First-principles data

PdSi (space group Pnma), native Pd interstitial (Pdᵢ) by RPBE + defect scattering theory (remark: not checked against measurements) -> direction-averaged residual resistivity per atomic percent in the dilute limit 8.19 μΩ cm per at.%
a-TiO₂ slab with 4.1 surface OH per nm², reaction [C4H11O3P]* + Ru(tmm)(CO)3 → [C4H11O3P]Ru(tmm)(CO)2* + CO (Ru(tmm)(CO)3 = tricarbonyl(trimethylenemethane)ruthenium) at a full inhibitor layer of butylphosphonic acid (bound by BuPO3H2 + OH* → PC4H10O3* + H2O; 3.4 per nm²), A = 1.46 nm² per cell by rev-vdW-DF2//r²SCAN+rVV10 (remark: not checked against measurements; an unconfirmed saddle; one patch of a glass that a learned potential made) -> ΔETS (vs. separated reactants) 1.10 eV, surface reaction barrier starting from the adsorbed state 1.75 eV
In-Ga-Zn oxide (amorphous, 5:1:6 metal atomic ratio), O atom (bonded to 1 In, 1 Ga and 1 Zn at 1.81 to 2.08 Å), melt-quench model no. 4, without defects by LAK on r²SCAN geometries (remark: such values missed their lab check; a learned potential made the glass) -> electric quadrupole coupling constant C_Q of the O-17 nucleus 4.91 MHz
splitting of surface-bound CH₂CH into surface-bound CH₂C and one hydrogen adatom on the (001) face of beta-Mo₂N terminated by molybdenum and nitrogen by RPBE//rev-vdW-DF2 (remark: not checked against measurements) -> energy of reaction with all species adsorbed separately -0.62 eV
bare hexagonal La2O3(0001), reaction Hf(NMe2)4 → Hf(NMe2)3* + NMe2* (dissociative adsorption), A = 1.20 nm² per surface cell by HSE06-D3(BJ)//r²SCAN+rVV10 (remark: not checked against measurements) -> E_ads before reaction (negative = bound) -3.09 eV, overall reaction energy, from the separated reactants to the product -2.13 eV, energy of the product at the best site found, relative to the separated reactants -2.39 eV
NbCp2 adsorbed on Si-terminated NbSi2(10-12) by rev-vdW-DF2 (remark: this method missed its lab check) -> formation energy relative to Nb(s), CH₄(g) and H₂(g) 9.50 eV
TaN (space group P6̄m2), Co diffusion by exchange with a vacancy, on the Ta sublattice, in a pair with one Ta vacancy by r2SCAN meta-GGA (remark: this method missed its lab check) -> activation energy of diffusion at a fixed vacancy concentration 2.33 eV
pristine cobalt (0001) substrate, Cl atom (in Cl4Mo; bonded to Mo, and to Co of the surface; one of 2 alike) of reacted MoCl5 (split into Cl4Mo (on Co) and Cl (on Co)), surface coverage 1.19 nm⁻² by r²SCAN on r²SCAN+rVV10 geometries (remark: other products may be lower) -> Bader effective charge of chlorine in the ground state -0.56 e, QTAIM charge of Cl in the presence of the core hole, including the hole's charge -0.03 e, core-hole-induced increase in the adsorbate's Bader electron count (overestimates CT) 0.73
TiSi₂ (space group Fddd), free-standing 0.85 nm thick (001) film, 4-atomic-layer slab, axes chosen so that a < b < c by r2SCAN meta-GGA (remark: this method missed its lab check on elements' work functions) -> WF 3.63 eV
the gas-phase dissociative ionization e⁻ + Hf(NH2)(NMe2)2 → Hf(NMe2)2⁺ + NH2 + 2 e⁻ by r²SCAN-D4//ωB97X-D3(BJ) (remark: not checked against measurements) -> thermochemical onset at 0 K 9.96 eV
HCOOH on the Si(100)-(2×1):Cl surface, one Cl on every dimer atom, molecularly adsorbed at 0.85 per nm² by r²SCAN+rVV10 (remark: at best metastable, as a reacted form is lower in r2SCAN+rVV10) -> substrate deformation energy E_def,sub 0.00 eV, deformation energy of the adsorbate 0.00 eV, interaction energy (E_int) of the distorted fragments, adsorbate and surface -0.24 eV, nonlocal dispersion contribution to the adsorption energy -0.11 eV, ΔZPE of adsorption 0.01 eV, highest adsorbate harmonic frequency 3659 cm-1
methylated amorphous SiO2 (a model of SiOCH), with 2.8 Si-CH3 and 1.4 OH per nm², carrying the product of C-H* + RuO4 → C-(RuO4·H)*, reaction RuO2(OH)(μ-O)* + H2 → RuHO2(μ-O)* + H2O, surface cell area 1.45 nm², p = 10 Pa by transition-state theory on optB88-vdW//r²SCAN+rVV10 (remark: not checked against measurements; one patch of a glass that a learned potential made; the slab may have a lower form; with estimated vibrations) -> base-10 logarithm of the unimolecular rate constant from the adsorbed state in s⁻¹ at 250 °C -2.5